Computed values

CaAl2Si2-type BaMg₂As₂ was studied in r²SCAN, without spin-orbit coupling, averaged at 300 K, over all directions, where its average hole effective mass equals 0.62 mₑ. Within r²SCAN+rVV10, without spin-orbit coupling, averaged at 300 K, over all directions, ordered AlSb₀.₅As₀.₅ (I4̄2d, no. 122) is found to have an average hole effective mass of 0.49 mₑ. Within r²SCAN, averaged at 300 K, over all directions, tetragonal silicon(IV) sulfide (I4̄2d, no. 122) is found to have an average hole effective mass of 1.39 mₑ. double perovskite strontium nickel molybdate (I4/m, no. 87) was studied in r²SCAN+U+rVV10, without spin-orbit coupling, averaged at 300 K, over all directions, where its average hole effective mass equals 2.78 mₑ. Within r²SCAN, without spin-orbit coupling, averaged at 300 K, over all directions, Al₄GeC₄ (P6₃mc, no. 186) is found to have an average hole effective mass of 2.04 mₑ. strontium zincate (Pnma, no. 62) was studied in r²SCAN, averaged at 300 K, over all directions, where its average hole effective mass equals 2.22 mₑ. Within r²SCAN+rVV10, averaged at 300 K, ordered Cd₀.₈Zn₀.₂Te (R3m, no. 160) is found to have an average hole effective mass of 0.64 mₑ. Sc₂In₄O₉ (P3̄c1, no. 165) was studied in r²SCAN, without spin-orbit coupling, averaged at 300 K, over all directions, where its average hole effective mass equals 2.06 mₑ. Ba5Sb2O2 (P4/mmm) was studied in r²SCAN, averaged at 300 K, over all directions, where its average hole effective mass equals 0.36 mₑ. Within r²SCAN, averaged at 300 K, over all directions, lithium metagermanate (Cmc2₁, no. 36) is found to have an average hole effective mass of 3.83 mₑ. Within r²SCAN, averaged at 300 K, over all directions, Cu₂InAlSe₂S₂ (P1, no. 1) is found to have an average hole effective mass of 0.97 mₑ. NaGaTe₂ (I4/mcm, no. 140) was studied in r²SCAN+rVV10, averaged at 300 K, where its average hole effective mass equals 0.53 mₑ. La₃ScO₆ (R3̄, no. 148) was studied in r²SCAN+rVV10, averaged at 300 K, where its average hole effective mass equals 5.56 mₑ. MgTeO₄ (P2₁/c, no. 14) was studied in r²SCAN, averaged at 300 K, over all directions, where its average hole effective mass equals 1.97 mₑ. Zn3Ta2O8 (C2/c) was studied in r²SCAN+rVV10, averaged at 300 K, where its average hole effective mass equals 4.90 mₑ. Within r²SCAN+rVV10, without spin-orbit coupling, averaged at 300 K, over all directions, KNd2CuS4 (Cmcm) is found to have an average hole effective mass of 1.18 mₑ. Within r²SCAN+rVV10, averaged at 300 K, double perovskite La₂MgSnO₆ is found to have an average hole effective mass of 1.83 mₑ. CsSmO₂ (P6₃/mmc, no. 194) was studied in r²SCAN, averaged at 300 K, over all directions, where its average hole effective mass equals 2.60 mₑ. TbCuTe₂ (P3m1, no. 156) was studied in r²SCAN, averaged at 300 K, over all directions, where its average hole effective mass equals 0.44 mₑ. Ga₂Si₂O₇ (C2/c, no. 15) was studied in r²SCAN+rVV10, averaged at 300 K, where its average hole effective mass equals 6.04 mₑ. Within r²SCAN+rVV10, without spin-orbit coupling, averaged at 300 K, over all directions, Tl₂Ge₂Se₅ (C2/c, no. 15) is found to have an average hole effective mass of 1.33 mₑ. Within r²SCAN+rVV10, averaged at 300 K, magnesium aluminum oxide spinel is found to have an average hole effective mass of 3.76 mₑ. CsK₂Sc(PO₄)₂ (P3̄m1, no. 164) was studied in r²SCAN+rVV10, averaged at 300 K, where its average hole effective mass equals 3.83 mₑ. Tl₃VSe₄ (I4̄3m, no. 217) was studied in r²SCAN, averaged at 300 K, over all directions, where its average hole effective mass equals 1.58 mₑ.